{"formula": "AgLaBaS3", "sg": "C2/m", "case": "neutral antisite La on the Ag sublattice, 36-atom cell", "xc": "vdW-DF2", "remark": "doubtful: the moment doesn't fit the electron count, so bands are partly filled on this k-mesh", "net magnetic moment of the simulation cell (spin only) [μB]": 1, "maximum local spin moment [μB]": 0.302}
{"formula": "Lu2GeSiO7", "sg": "Cm", "case": "neutral missing Lu atom, 33-atom cell", "xc": "r2SCAN+rVV10", "calculated maximum gap around the Fermi energy [eV]": 4.114, "calculated energy of the lowest unoccupied state relative to the highest occupied state [eV]": 0.337}
{"formula": "Cr4ZnCuS8", "sg": "I-4m2", "case": "neutral antisite Cu on the Cr sublattice, 28-atom cell, from the pure elements", "xc": "PET-OMat-S (machine-learned potential)", "E_form [eV]": 2.24}
{"formula": "In2AlTe3", "sg": "C2/m", "xc": "r2SCAN+D3(BJ)", "m_e* [m₀]": 0.26}